Computed values

Q: What does DD-RSH-CAM give for Sn on Bi's site in BaBi2O4 (C2/m) (site 4i at 0.43 0 0.74)?
A: The trap level E_t − E_v (+/−) is 2.82 eV and the trap depth E_c − E_t (+/−) is 1.72 eV.

Q: What does r²SCAN with HSE06 band edges give for a Ni-on-Ge substitution in tetragonal Sr3GeO5 (P4/ncc) (remark: further charges may be stable)?
A: The trap level E_t − E_v (0/−) is 1.13 eV, the trap depth E_c − E_t (0/−) is 3.49 eV, the trap level E_t − E_v (−/2−) is 3.04 eV, the trap depth E_c − E_t (−/2−) is 1.58 eV, the trap level E_t − E_v (2−/3−) is 4.60 eV and the trap depth E_c − E_t (2−/3−) is 0.02 eV.

Task: estimate the r²SCAN+rVV10 with HSE06 band edges result for Sb on Se's site in CdGaSbSe (R3m).
Answer: trap level E_t − E_v (0/−) 0.03 eV and trap depth E_c − E_t (0/−) 0.94 eV

Q: What does r²SCAN with HSE06 band edges give for interstitial H in hexagonal Ga2S3 (P61)?
A: The trap level E_t − E_v (+/−) is 2.03 eV and the trap depth E_c − E_t (+/−) is 0.90 eV.

Q: What does HSE06 give for Al on Si's site next to interstitial Si in diamond cubic Si (Fd-3m) (remark: Al_Si–Si_i(+2) has rearranged away from the named sites; Al_Si–Si_i(+1) has rearranged away from the named sites)?
A: The trap level E_t − E_v (2+/+) is 0.21 eV and the trap depth E_c − E_t (2+/+) is 0.94 eV.

Task: estimate the HSE06 result for Ca on K's site in C12H16CaK2N12O16 (C2/m) (remark: further charges may be stable).
Answer: trap level E_t − E_v (+/0) 5.46 eV and trap depth E_c − E_t (+/0) 0.74 eV

Task: estimate the HSE06 result for a Sr-on-K substitution in trigonal K2GeF6.
Answer: trap level E_t − E_v (+/−) 7.04 eV and trap depth E_c − E_t (+/−) 1.71 eV

Task: estimate the r²SCAN with HSE06 band edges result for Co on Mg's site in Ag2MgGeO4 (I-4) (remark: further charges may be stable).
Answer: trap level E_t − E_v (+/0) 1.40 eV and trap depth E_c − E_t (+/0) 0.58 eV

Q: What does HSE06 give for interstitial Sc in pyrochlore Sc2Si2O7 (Fd-3m) (remark: further charges may be stable)?
A: The trap level E_t − E_v (3+/2+) is 3.90 eV, the trap depth E_c − E_t (3+/2+) is 1.78 eV, the trap level E_t − E_v (2+/+) is 4.18 eV, the trap depth E_c − E_t (2+/+) is 1.50 eV, the trap level E_t − E_v (+/0) is 5.20 eV and the trap depth E_c − E_t (+/0) is 0.47 eV.

Q: What does HSE06 give for As on S's site in P2S7 (P21/c) (site 4e at 0.4 0.74 0.66)?
A: The trap level E_t − E_v (+/0) is 0.88 eV, the trap depth E_c − E_t (+/0) is 2.08 eV, the trap level E_t − E_v (0/−) is 2.01 eV and the trap depth E_c − E_t (0/−) is 0.96 eV.

Task: estimate the HSE06 result for a Li-on-Be substitution in cubic Be2C (Fm-3m).
Answer: trap level E_t − E_v (0/−) 0.05 eV and trap depth E_c − E_t (0/−) 1.86 eV

Task: estimate the HSE06 result for a S-on-Bi antisite defect in trigonal Bi4In2S9 (P-3c1) (site 4d at 1/3 2/3 0.31).
Answer: trap level E_t − E_v (+/−) 0.56 eV and trap depth E_c − E_t (+/−) 0.69 eV

Task: estimate the HSE06 result for the complex formed by a B-on-Si substitution and a B-on-Si substitution in 4H-SiC.
Answer: trap level E_t − E_v (0/−) 0.95 eV, trap depth E_c − E_t (0/−) 2.19 eV, trap level E_t − E_v (−/2−) 1.12 eV and trap depth E_c − E_t (−/2−) 2.02 eV

Task: estimate the HSE06 result for a N-on-O substitution in grossular garnet Ca3Al2Si3O12.
Answer: trap level E_t − E_v (2+/+) 1.34 eV, trap depth E_c − E_t (2+/+) 5.72 eV, trap level E_t − E_v (+/0) 1.58 eV, trap depth E_c − E_t (+/0) 5.49 eV, trap level E_t − E_v (0/−) 3.16 eV and trap depth E_c − E_t (0/−) 3.91 eV

Task: estimate the HSE06 result for Cu vacancy in Cu2In2TeS3 (C2).
Answer: trap level E_t − E_v (0/−) 0.04 eV and trap depth E_c − E_t (0/−) 1.00 eV

Task: estimate the HSE06 result for Cl on O's site in K2Pb(SO4)2 (R-3m) (site 6c at 0 0 0.33).
Answer: trap level E_t − E_v (+/−) 3.02 eV and trap depth E_c − E_t (+/−) 3.05 eV